Computed values

At the r2SCAN on r2SCAN+rVV10 geometries level, an N atom (in H6HfN3; bonded to 2 H and Hf; accepting an H bond from N; one of 3 alike) of the adsorbed product of the step N-HfCl(NH2)2* + NH3 → N-Hf(NH2)3* + HCl (earlier: HfCl4 binds at N-H and loses Cl as HCl, then NH3 replaces the grafted group's Cl with NH2, releasing HCl (twice)) on (0001) surface of β-Si3N4 with NH2 and NH coverages of 6.0 and 6.0 nm⁻² (coverage 0.67 per nm²) (remark: the product may have lower forms) shows a N Bader charge (ground state) of -1.38 e, a Q_Bader of N (final state, incl. core-hole charge) of -1.26 e, a screening electrons gained by the adsorbate with the core hole (Bader count, which overstates charge transfer) of 0.21 and a spread of initial-state N 1s binding-energy shifts over like sites (maximum minus minimum) of 0.13 eV.